Calculated properties

With PBEsol ΔSCF on r2SCAN+rVV10 geometries, we obtain for a B atom (in B2H5; bonded to 4 H and B) of the adsorbed product of the step B2H6 → H* + B2H5* (B2H6 dissociates at its B-H bond) on bare W(110) slab (adsorbed at an areal density of 0.88/nm²) (remark: its lab check passed, but had no case like this; the product may have lower forms) a B 1s binding energy (referenced to the Fermi level, calibrated to one measured line) of 188.58 eV.
Calculations on the band of the O-H stretch of weakly hydrogen-bonded OH bonded to two Zn (one mode per cell) at the reacting site after the step O-H* + TiCl4 → O-TiCl3* + HCl on OH-terminated amorphous InGaZnO₄ (6.9 OH nm⁻²) (slab model with a cell area of 1.2 nm²) with DFT-PBEsol (remark: such values missed their lab check in r2SCAN+rVV10; one small patch, and a learned potential made the glass; the product may have lower forms) yield a harm. freq. of 3621 cm^-1.
Calculations on Ca_Hf in monoclinic hafnium oxide (charge -1, spin 1/2, about C1 symmetry, nucleus: Hf with 7 O at 2.04 to 2.22 Å, 2.2 Å from the atom with the most spin) with DFT-HSE06 (remark: this charge is never the stable one) yield a spin-up minus spin-down electron count in the atom's Voronoi cell of -0.011 electrons, a net p-electron spin within the atom's projector augmented-wave sphere of -0.001 electrons and a d-orbital spin population in the atom's PAW sphere of -0.012 electrons.
Calculations on the etch step (*Ge)GeBr3 + HCl(g) → *GeH + GeBr3Cl(g) (HCl breaking the last Ge-Ge back bond; once the site has reacted with 2 Br2) on dimerized Ge(100)-(2×1) with one terminal Ge-Br bond per dimer atom (lateral cell size: 1.28 nm²) with r2SCAN+rVV10 (remark: includes the strain of a crowded layer; its k-points omit Γ, so the gap may be too wide) yield a computed pre-reaction bandgap of the thin slab with surface states of 1.09 eV.
With rev-vdW-DF2//r2SCAN+rVV10, we obtain for the etch step *AsH2 + *AsH → *As + AsH3(g) (AsH3 forming from AsH2 and a neighbouring AsH; once the site has reacted with 3 HBr) on InAs (110) surface, no adsorbates (in-plane supercell area: 1.57 nm2) (remark: not checked against measurements; a better way to the gas may need less; includes a rearrangement after desorption) a desorption energy (E_des) of the gas-phase product of -0.23 eV.
With rev-vdW-DF2, we obtain for the reaction AlH3(N(CH3)3)* → AlH2(N(CH3)3)* + H* on Al-terminated Al3Ta(110) precovered with 7.2 Cl per nm² (periodic surface cell of 1.4 square nanometres) (remark: the layer has a lower arrangement that the search missed; the surface itself rearranges; may include a further rebuilding of the surface) an aluminum-hydrogen distance in the activated complex (bond being broken) of 2.29 Å, an imaginary frequency of the transition state (magnitude, rigid slab) of 373 cm^-1, a Q_ads^TS (Bader, net) of -0.48 e and an E_ZPE(TS) − E_ZPE(IS) of -0.04 eV.
Calculations on an Al vacancy near the SiO₂/polar-Al₀.₂₅Ga₀.₇₅N interfaces (site 5.8 Å inside Al₀.₂₅Ga₀.₇₅N from interface 1, where the metal face (0001) of Al₀.₂₅Ga₀.₇₅N meets SiO₂, with 4 N nearest neighbours) with HISS (remark: one site in one model; shallow levels aren't counted; the defect moves or rebonds away from this site) yield an equilibrium charge state with EF = E_VBM of Al₀.₂₅Ga₀.₇₅N of 4 e and a stable charge state at the CBM of Al₀.₂₅Ga₀.₇₅N of -3 e.
Calculations on In₂O₃ (indium oxide) (Ia3̄) (bixbyite (Ia-3), shear system (011)[100] with the other five stress components relaxed) with DFT-r2SCAN (remark: this method missed its lab check; earlier instabilities weren't tested) yield a theoretical strength in shear τth (first local maximum of the Cauchy stress) of 13.1 GPa.
Calculations on gold hopping between interstitial positions in rutile tin dioxide (path: the lowest for long-range travel along one line, charge +1) with DFT-PBEsol (remark: not checked against measurements) yield an E_mig of 0.22 eV, a pressure derivative of the migration barrier, dE_m/dP of -3.0 Å³, a ∂Em/∂ε_biax in the (001) plane, tensile strain positive of 68 meV/% and a dE_m/dε (uniaxial stress ∥ [100], tensile ε > 0) of 13 meV/%.
With ωB97M-V//ωB97X-D3(BJ), we obtain for the gas-phase dissociation BMe3(OMe2) → BMe2(OMe2) + CH3 (remark: not checked against measurements) a ΔE_diss(0 K) of 4.32 eV.
With harmonic transition-state theory on rev-vdW-DF2, we obtain for MoP(PF₃)₃* → MoP(PF₃)₂* + PF₃* on the Mo/N-terminated β-Mo₂N(001) surface (remark: this method missed its lab check on barriers; the program warned about an electronic state; only an estimate, as no saddle converged) a log10 of the forward rate constant in s⁻¹ at 200 °C of 10.5, a log10 of the forward rate constant in s⁻¹ at 300 °C of 11.0, a log10 of the forward rate constant in s⁻¹ at 400 °C of 11.3 and a log10 of the reverse rate constant in s⁻¹ at 300 °C, per site at unit coverages of 13.1.
With r2SCAN+rVV10, we obtain for the band of the antisymmetric Hf-O stretch of O bonded to C and Hf (mixed with the O-C stretch of CH3 bonded to O; one mode per cell) at the reacting site after the step Si-H* + Hf(OMe)4 → Si-Hf(OMe)3* + MeOH on Si(100)-(2×1), with one H on each dimer atom (1.2 nm² cell) (remark: the product may have lower forms) a harm. freq. of 506 cm^-1 and a harmonic wavenumber after deuteration (H → D) of 479 cm^-1.
With DD-r2SCAN, we obtain for a nearest-neighbor Y_Hf–V_O pair in HfZrO₄ (HZO) (Pc) (ordered alloy, ground-state structure in each charge state) (remark: not checked against measurements) a trace of the relaxation volume tensor for q = -1, EF at the VBM of 5.3 Å³, an Ω_rel for q = -1 with EF at the conduction-band minimum of 3.1 Å³, a formation energy shift per percent of tensile biaxial (001) strain, q = -1, at EF = EV of -110 meV/% and a formation energy change per unit tensile strain under [100] uniaxial stress, q = -1, EF at the valence band maximum of -1 meV/%.
With r2SCAN+rVV10 on rev-vdW-DF2 geometries, we obtain for an ordered monolayer of the sulfonic acid C4H10O3S (R-SO3H → RSO3* + H*, R = butyl, H* on a surface anion) on clean (101̄0) facet of GaN (remark: not checked against measurements; a small difference, which magnifies errors) a differential reaction energy per molecule from 2.43 to 3.04 molecules/nm² (negative = favorable) of -4.8 eV and a differential reaction energy per molecule from 3.04 to 4.06 molecules/nm² (negative = favorable) of -2.6 eV.
Calculations on a nearest-neighbor N_O–N_O pair in hexagonal lanthanum oxide (charge +2, spin 1, on the O site with 6 La at a mean 2.73 Å and the O site with 4 La at a mean 2.39 Å, about Cs symmetry, nucleus: O with 6 La at 2.61 to 2.88 Å, 4.11 Å from the atom with the most spin, mean of 2 alike) with r2SCAN on HSE06 geometries yield a ¹⁷O quadrupole coupling constant of 0.54 MHz and a spin-up minus spin-down electron count in the atom's Voronoi cell of 0.009 electrons.
With harmonic transition-state theory on r2SCAN+rVV10//rev-vdW-DF2, we obtain for the cod* + O* → cyclo[CH₂CH₂CHCHCH₂CHCHCH]* + OH* step on an Ir(100) slab (cod: 1,5-cyclooctadiene) (remark: the same calculation in rev-vdW-DF2 missed its lab check on barriers) a log10(kf/s⁻¹) at 200 °C, per site at unit coverages of 3.3, a log10(kf/s⁻¹) at 300 °C, per site at unit coverages of 4.9, a log10(kf/s⁻¹) at 400 °C, per site at unit coverages of 6.1 and a log10 of the reverse rate constant in s⁻¹ at 300 °C, per site at unit coverages of -2.2.
With LDA on PBEsol geometries, we obtain for randomly placed interstitial N atoms in Co (P63/mmc) (12.0 per 100 lattice sites, begun with parallel moments) a magnetic moment magnitude averaged over atoms of 1.13 μ_B and a max. abs. site magnetic moment of 1.68 μ_B.
With r2SCAN on r2SCAN+rVV10 geometries, we obtain for the reaction B-N + CH3OH → B-OCH3 + H-N of one molecule with one B-N bond in amorphous SiBCN network in which 8% of the atoms are hydrogen (simulation cell Si₂₈B₂₄N₅₄C₈H₁₀) (attack on B with 2 N and 1 C neighbours at one 1.46 Å bond chosen for a low-lying transition state, the departing N having 1 B and 2 Si neighbours at 109° and 114° to the bond) (remark: barely checked against measurements; the glass is a bond-switching model; this glass's gap and easiest reactions may be those of defects; probably about 0.2 eV too low, to judge by coupled cluster on molecules; the attacked bond doesn't fully break) an ETS (vs. free gas + empty glass) of 0.46 eV and an Ea (from the molecule's lowest state next to the bond) of 0.73 eV.
With DFT-r2SCAN, we obtain for fluorine hopping between interstitial positions in TaTiN₂ (I4₁/amd) (at the highest saddle for diffusion within the (001) plane, F next to 1 Ti and 1 Ta and 2 N, host N displaced off the lattice sites) (remark: the real crystal is probably full of vacancies, unlike this ideal one) a minimum F-Ti distance of 1.86 Å, a minimum F-Ta distance of 1.98 Å, a minimum F-N distance of 2.01 Å, a distance from F to the nearest ideal N lattice site (vacant) of 1.25 Å and a F hop length of 2.16 Å.
With harmonic transition-state theory on rev-vdW-DF2, we obtain for the reaction Si3H8* → SiH3SiH2* + SiH3* on Ru/Si-terminated CsCl-type RuSi(110) precovered with 6.2 CO per nm² (periodic surface cell of 0.97 square nanometres) (remark: this method missed its lab check on clean surfaces' barriers; it may split as it lands; the barrier may be too high, as the path starts above the reactants' lowest state; the saddle has no imaginary mode on a rigid slab; the surface itself rearranges) a log10 of the forward rate constant in s⁻¹ at 200 °C of 1.0, a log10 of the forward rate constant in s⁻¹ at 300 °C of 2.9 and a log10 of the forward rate constant in s⁻¹ at 400 °C of 4.3.
Calculations on B substituting for Si at the coincidence interface of Si-terminated NiSi2(111) with N-terminated TiN(111) (substituting on the most compressed Si site, one solute atom per 0.88 nm², matched at 7:12 surface cells, rotated by 10.9°, TiN strained by -2.8% and -2.8%) with DFT-r2SCAN (remark: not checked against measurements; an idealized interface, with no sites tried inside the TiN) yield an energy change on moving the solute from a substitutional site in bulk NiSi₂ to the segregation site of -0.81 eV.
Calculations on an O atom (bonded to 1 Ga and 2 Zn; 3.36 Å from the defect) at an O vacancy (charge 0; the missing O was bonded to 4 Zn; nearest metals Zn at 1.5 Å, Zn at 1.8 Å, Zn at 1.9 Å, Zn at 2.5 Å and Zn at 3.3 Å) in a-Ga-Zn-O (cation ratio Ga:Zn = 1:5) with DFT-r2SCAN (remark: not checked against measurements; a learned potential made the glass; with the core hole its sign may differ) yield an O 1s BE shift (initial state only) vs. mean O BE of the defect-free film of 0.16 eV and an initial-state chemical shift of the O 1s XPS binding energy from the same atom's defect-free value of 0.04 eV.
With PBEsol ΔSCF on r2SCAN+rVV10 geometries, we obtain for a surface O atom (bonded to H and Ga, and to Zn of the adsorbate; level with the adsorbate-free surface's top heavy atom; one of 2 alike) beside the adsorbed product of the step O-ZnEt* + H2O → O-Zn(OH)* + C2H6 (earlier: ZnEt2 binds at O-H and loses Et as C2H6) on hydroxylated β-Ga₂O₃(010) (5.8 terminal OH/nm², 5.8 bridging OH/nm²) (adsorbed at an areal density of 0.73/nm²) (remark: its lab check passed, but had no case like this; the product may have lower forms) an O 1s binding energy (referenced to the vacuum level of the adsorbate-free surface, calibrated to one measured line) of 537.24 eV and an O 1s binding energy shift relative to the substrate peak of 1.47 eV.
Calculations on gaseous Ni(PF3)2 (name: bis(trifluorophosphine)nickel) with G0W0@ωB97X-D3(BJ)//ωB97X-D3(BJ) (remark: not checked against measurements) yield an EB of occupied level 7 (numbered from the HOMO, degenerate levels grouped) of 15.8 eV, an EB of occupied level 8 (numbered from the HOMO, degenerate levels grouped) of 16.2 eV, an EB of occupied level 9 (numbered from the HOMO, degenerate levels grouped) of 17.4 eV, an EB of occupied level 10 (numbered from the HOMO, degenerate levels grouped) of 18.6 eV, an EB of occupied level 11 (numbered from the HOMO, degenerate levels grouped) of 19.4 eV and an EB of occupied level 12 (numbered from the HOMO, degenerate levels grouped) of 22.5 eV.
With RPBE//rev-vdW-DF2, we obtain for the reaction Ru(C2H5)Cp(CO)2* + O* → Ru(CH3CH)Cp(CO)2* + OH* on Ru(10-15) precovered with 5.9 O per nm² (periodic surface cell of 1.69 square nanometres) (remark: the layer rearranges into a higher form than its reference, and a lower one may exist; the search may have missed a lower arrangement of the layer) an activation barrier with respect to the separately adsorbed reactants of 1.56 eV.
With DFT-r2SCAN, we obtain for Mg_Si in Ti₅Si₃ (pentatitanium trisilicide) (P6₃/mcm) (chemical-potential range limited by precipitation of the pure elements or by vacancies forming spontaneously, without other compounds as competing phases) (remark: not checked against measurements) a Mg impurity formation energy in the Ti-rich limit, referenced to bulk Mg of 1.44 eV and a Mg impurity formation energy in the Si-rich limit, referenced to bulk Mg of 3.62 eV.
Calculations on polar o-HfO₂ co-doped on the cation sublattice with Sc (12.5%) and Mo (6.25%) (fully relaxed, single Hf₂₆Sc₄Mo₂O₆₄ SQS) with DFT-PBEsol (remark: not checked against measurements) yield a mean optical dielectric constant of 5.42.
With DFT-r2SCAN, we obtain for a nearest-neighbor P_Si–Hᵢ pair in 3C-silicon carbide (3C polytype, charge 0, C3v symmetry, atom: the defect's P, with 1 H and 4 C as neighbours) (remark: the defect has a further local mode, which wasn't calculated) a highest single-atom vibrational wavenumber with all other atoms frozen of 525 cm^-1, an Einstein wavenumber along the intermediate principal axis (all other atoms fixed) of 523 cm^-1 and a single-atom vibrational frequency in the softest direction with all other atoms frozen of 391 cm^-1.
Calculations on an O atom (of a hydroxyl; neighbours Zn at 1.99 Å (which has 4 O), In at 2.17 Å (6 O), Ga at 2.27 Å (5 O); H at 0.982 Å; 0.98 Å from the defect) at interstitial H (charge +1; as a hydroxyl; nearest metals Zn at 2.3 Å, Ga at 2.6 Å, Ga at 2.7 Å, In at 2.9 Å and Zn at 2.9 Å) in a-In–Ga–Zn–O with cation ratio In:Ga:Zn = 1:1:4 (broadening width 1 eV, energies corrected to reproduce the experimental peak in ZnO) with LAK with a full core hole on r2SCAN geometries (remark: not checked against measurements; a learned potential made the glass) yield a X-ray absorption cross-section σ at O K-edge peak 1 of 3 of 1.18 Mb, a σ_abs at O K-edge peak 2 of 3 of 1.36 Mb and a maximum cross-section of the 3rd of 3 peaks in the O K-edge absorption spectrum of 0.49 Mb.
Calculations on the AbC AbC-stacked ZrSSe/ZrS₂ heterobilayer with ZrSSe on top, ordered S-Zr-Se from the bottom (site order bottom to top, uppercase = anion, coherently strained layers) with optB86b-vdW (remark: not checked against measurements) yield an energy of the valence band top measured from the vacuum level above of -5.906 eV and an E_CBM − E_vac (top side) of -5.457 eV.
Calculations on the recoil ejection of Zr from the surface of bare (001)-oriented monoclinic ZrO₂, reconstructed (1.07 nm² slab at 0 K, Zr launched along the outward normal from 0.92 Å below the top atom, 5 bonds to substrate O) with DFT-r2SCAN (remark: on a coarse k-mesh that may miss the band edges) yield a computed electronic band gap of the surface slab before the recoil impulse of 4.03 eV.
Calculations on the reaction Co(acac)* → Co(CH3C(O)CC(CH3)O)* + H* on Co/Si-terminated CoSi2(110) (acac: acetylacetonate) with r2SCAN+rVV10//rev-vdW-DF2 (remark: this method puts whole depositions too far uphill) yield an energy change of the surface reaction, each species adsorbed on its own of -0.09 eV.